Calculated properties

Compound, System, Method, Remark, Result
neutral He atom interacting with a neutral Mn atom in vacuum, "lowest electronic state found, relative to the separate atoms", scalar-relativistic ωB97M-V, not checked against measurements, interaction energy (2 Å apart) 0.751 eV; interaction energy (2.2 Å apart) 0.492 eV; interaction energy (2.4 Å apart) 0.313 eV; interaction energy (2.6 Å apart) 0.194 eV; interaction energy (2.8 Å apart) 0.116 eV; interaction energy (3 Å apart) 0.067 eV
an isolated pair of neutral Ar and I atoms, "lowest electronic state found, relative to the separate atoms", scalar-relativistic PBE0, not checked against measurements, interaction energy (0.6 Å apart) 998.4 eV; interaction energy (0.7 Å apart) 601.4 eV; interaction energy (0.8 Å apart) 385.4 eV; interaction energy (0.9 Å apart) 259.0 eV; interaction energy (1 Å apart) 178.6 eV; interaction energy (1.1 Å apart) 124.4 eV
neutral Na atom interacting with a neutral Co atom in vacuum, "lowest electronic state found, relative to the separate atoms", scalar-relativistic CCSD(T), not checked against measurements, interaction energy (0.15 Å apart) 10116.7 eV; interaction energy (0.2 Å apart) 5752.3 eV; interaction energy (0.25 Å apart) 3625.2 eV; interaction energy (0.35 Å apart) 1649.1 eV; interaction energy (0.4 Å apart) 1132.5 eV; interaction energy (0.45 Å apart) 799.7 eV
neutral Mn atom interacting with a neutral Sr atom in vacuum, "lowest electronic state found, relative to the separate atoms", scalar-relativistic Hartree-Fock, not checked against measurements, interaction energy (1.2 Å apart) 54.89 eV; interaction energy (1.3 Å apart) 38.28 eV; interaction energy (1.4 Å apart) 27.44 eV; interaction energy (1.5 Å apart) 20.29 eV; interaction energy (1.6 Å apart) 15.53 eV; interaction energy (1.8 Å apart) 9.663 eV